DFT results

1. Sr$_3$GeO$_4$ (Amm2): HSE calculated direct gap E$_g$,dir 3.037 eV